Computed values

Y3NiZn2Al3 (P-62m) | r2SCAN | formation enthalpy -0.6 eV/atom